Calculated properties

dielectric-dependent r2SCAN hybrid on r2SCAN geometries gives 90° Shockley partial dislocation with an Ru interstitial in silicon (Si) [Fd-3m, cubic] (Burgers vector 1/6⟨112⟩, line along ⟨110⟩, glide plane (111), core structure: glide set, with the single-period reconstruction, one defect per 15.4 Å of line) (remark: the same calculation in r2SCAN missed its lab check) a binding energy to the dislocation in charge state 0 (positive = attractive) of 1.14 eV.
rev-vdW-DF2//r2SCAN+rVV10 predicts that the reaction Al* + 3 F* + 2 SiI4(g) → Al vacancy + AlFI2(g) + 2 SiFI3(g) at a top Al atom (originally bonded to 5 F) on α-AlF3(11-20) (1.39 nm² cell) (remark: r2SCAN+rVV10 missed its lab check on which materials etch) has an overall ΔE per removed atom of 3.21 eV.
LC-ωPBE-D3(BJ)/SMD//B3LYP-D4 gives the aqueous reaction of water with the Sc2O3 model cluster Sc(OH)2(H2O)-OSc(OH)2(H2O) that breaks the Sc–O bond (3 further explicit waters, in pure water, hydrolysis) (remark: this method missed its lab check; includes the metal's uptake of water; the metal may hold too few waters; forms with a further bridge, which can be much lower, were left out) a complexation free energy at 25 °C (reactant complex minus separated reactants) of -60.0 kJ mol⁻¹, a free energy barrier to Sc–O bond breaking measured from the isolated reactants at 25 °C of -26.2 kJ mol⁻¹ and a ΔG(separated reactants → product complex) at 25 °C of -36.7 kJ mol⁻¹.
RPBE//rev-vdW-DF2 predicts that the reaction Si3H8* → SiH3SiHSiH3* + H* on Si-terminated IrSi(011) (axes b < a < c) precovered with 7.6 Si per nm² (1.57 nm² cell) has a reverse activation barrier from the separately adsorbed products of 1.22 eV and a transition-state level on the energy profile, with the gas-phase reactant as zero of 0.58 eV.
RPBE//rev-vdW-DF2 gives the reaction Ru(cymene)(tmm)* → Ru(cymene)* + tmm* on Ru(0001) precovered with 5.0 H per nm² (1.59 nm² cell, cymene: p-cymene, tmm: trimethylenemethane) (remark: the search may have missed a lower arrangement of the layer; any barrier to entering the layer is left out; DFT didn't follow the whole path) a transition-state level on the energy profile, with the gas-phase reactant as zero of 1.64 eV.
BEEF-vdW on rescaled rev-vdW-DF2 geometries predicts that outward diffusion of P at the Si-terminated tetragonal WSi2(112) surface (1.2 P atoms/nm², from its most stable site up to 2.15 Å deep to that on the surface) (remark: not checked against measurements; a host atom moved far off its site; metastable, as a structure with a displaced host atom lies over 1 eV lower; the saddle leads to a state with a displaced host atom; not the effective barrier, as the route passes a lower minimum that would trap the atom) has an energy of the saddle point relative to the starting site, without zero-point energy of 0.15 eV.
DFT-r2SCAN gives a freestanding 3.03 nm (111) film of intermetallic OsAl [Pm-3m, cubic] (35 atomic layers, both faces Al-terminated, 300 K, current along [10-1]) (remark: not checked against measurements) a ballistic conductance per unit width at E − E_F = -0.2 eV of 36.4 G₀/nm, a ballistic conductance per unit width at E − E_F = -0.1 eV of 37.4 G₀/nm, a ballistic conductance per unit width at E − E_F = +0.1 eV of 31.8 G₀/nm and a ballistic conductance per unit width at E − E_F = +0.2 eV of 30.4 G₀/nm.
HSE06 on r2SCAN geometries gives a Zn atom (bonded to 4 O; 3.92 Å from the defect) at an O vacancy (charge 0; the missing O was bonded to 3 Zn; nearest metals Zn at 1.6 Å, Zn at 1.7 Å, Zn at 2.1 Å, Zn at 3.0 Å and Zn at 3.0 Å) in a-In–Ga–Zn–O with cation ratio In:Ga:Zn = 1:1:4 (remark: such values missed their lab check; a learned potential made the glass) a ⁶⁷Zn NMR quadrupolar coupling parameter C_Q of -13.5 MHz.
r2SCAN+rVV10 on rescaled rev-vdW-DF2 geometries predicts that outward diffusion of C at the Si-terminated MnP-type RhSi(011) surface (axes b < a < c, 1.3 C atoms/nm², from its most stable site up to 2.15 Å deep to that on the surface) (remark: not checked against measurements; a lower route may have been missed) has an overall ΔE‡ (no ZPE correction) of 0.62 eV.
RPBE ΔSCF on r2SCAN+rVV10 geometries predicts that a C atom (in C6H5CoO; bonded to H, 2 C and Co; one of 5 alike) of the adsorbed product of the step CoCp(CO)2 → Co(C5H5)(CO)* + CO* on clean Pt(111) (coverage 0.94 per nm²) (remark: not checked against measurements; not fully relaxed in its magnetic state; the product may have lower forms) has a core-level C 1s binding-energy shift (relative to C bonded to H, 2 C and Co in gaseous CoCp(CO)2, after adding the adsorbate-free surface's work function) of -1.19 eV.
r2SCAN+rVV10 predicts that Pd6 adsorbed on single-layer 1T-PtSe2 (lowest form found, unreacted with the surface) (remark: this method missed its lab check; rests on an intact structure that is metastable against reacting with the surface; this method wrongly makes the bulk metal magnetic) has an E_f/atom, referenced to the bulk metal of 1.33 eV.
ωB97M-V//ωB97X-D3(BJ) gives the reactant complex of the gas-phase ligand exchange Ir(acac)3 + AlH3 → IrH(acac)2 + AlH2(acac) (singlet; acac: acetylacetonate) (remark: not checked against measurements) a H − H(separated reactants) at 298 K of -90.8 kJ mol⁻¹.
DFT-r2SCAN predicts that Be on the Al site in titanium trialuminide (TiAl3) [I4/mmm, tetragonal] (the lowest of the inequivalent sites) (remark: not checked against measurements) has a defect formation energy of dissolved Be, chemical potentials fixed by bulk Be and bulk Al of 1.00 eV.
DFT-HSE06 predicts that the complex formed by Ca on the Al site and O on the N site in wurtzite aluminum nitride [P63mc, hexagonal] (charge +1, spin 1/2, about C1 symmetry, nucleus: N with 4 Al at 1.85 to 1.91 Å, 2.81 Å from the atom with the most spin) has a p-orbital spin population in the atom's PAW sphere of 0.041 electrons.
DFT-HSE06 predicts that a Ti vacancy in tetragonal STO [I4/mcm, tetragonal] (net spin 0 μB at charge 0 and 1 μB at charge -1, in a metastable form at charge 0) (remark: a lower electronic state was found; one charge is never the lowest (negative U); one charge would lose its carrier to a band; depends on the cell's size; may include a distortion of the host itself; such values missed their lab check) has a 0 K emission peak width (FWHM) for capture of a CBM electron by the 0 charge state of 0.51 eV.
optB88-vdW//rev-vdW-DF2 predicts that SiH2CH3 adsorbed on Si-terminated tetragonal MoSi2(112) precovered with 2.4 (CH3)3CN per nm² (1.65 nm² cell) (remark: the same calculation in rev-vdW-DF2 missed its lab check on clean surfaces) has a formation energy referenced to gas-phase CH4, SiH4 and H2 of -0.13 eV.